Simulation summary

## Ti2VSe6 [C2/m], 2D slab, layer count 1
rVV10 results
work function: 5.5 eV

## TaNbW4 [P-3m1], (11-20) surface, 9.0 Å film
r2SCAN+SOC results
work function: 4.7 eV